Calculated properties

Calculations on CsSiI3 (R3m) with PBE yield a net moment of 0.00 μB/atom. With r²SCAN+rVV10, we obtain for UTeO5 (Imma) a net moment of 0.00 μB/atom. Calculations on BaNiH3 (Pm-3m) with r2SCAN yield a net moment of 0.00 μB/atom. Calculations on TlSCl7 (P3) with r2SCAN yield a net moment of 0.00 μB/atom.